Computed values

Task: estimate the DFT (r2SCAN) result for a neutral Sr vacancy in Sr2YRh4Sb3 in P-4m2 (30-atom cell) (remark: doubtful: the average over energy may be far from the value at the Fermi level itself, and can even change the other way).
Answer: density of states within about 0.4 eV of the Fermi level 0.625 states/eV per atom

Task: estimate the DFT (LDA) result for SnZnSc (001) in Pnma, no. 62 (film thickness 12.3 Å) (remark: doubtful: it includes the strain energy of another functional's geometry).
Answer: surface energy 1.38 J/m²

Q: What does DFT (r2SCAN) give for RuIrCu in P4/nmm?
A: The lattice constant a is 2.695 Å, the lattice constant c is 10.87 Å, the density is 15.01 g/cm³, the mean distance to the nearest neighbour is 2.580 Å and the shortest distance between two atoms is 2.491 Å.

Q: What does DFT (r2SCAN) give for Al4Cu2Ni3Pt in P3m1, no. 156?
A: The density of states within about 0.4 eV of the Fermi level is 0.468 states/eV per atom.